crystal & symmetry & method & enthalpy of formation [eV atom⁻¹] \\
\hline
Sc$_5$SiTe$_4$ & No. 87 & PET-OMat-S (machine-learned potential) & -1.1 \\
Ga$_6$N$_3$P$_2$As & No. 21 & PBEsol & -0.3 \\